First-principles data

| Formula | Symmetry | System | Method | Calculated lowest direct band-gap energy E_dir [eV] |
|---|---|---|---|---|
| Cd2AsI | I-42d | at 3 GPa | HSE06 hybrid DFT | 1.603 |